{"formula": "Cu4 Dy1 Hg1(111) surface", "sg": "F-43m, #216", "xc": "r²SCAN", "surface energy [J/m2]": 1.47}